Calculated properties

* Hf2ZrN4 (Pnma): the Bethe-Salpeter equation for an X-ray absorption spectrum (on r2SCAN's bands) (remark: at one of N's 4 sites) σ_abs at the first N K-edge XAS peak (BSE) 0.99 Mb
* β-TaON (P21/c): the Bethe-Salpeter equation for an X-ray absorption spectrum (on r2SCAN's bands) σ_abs at the first N K-edge XAS peak (BSE) 1.34 Mb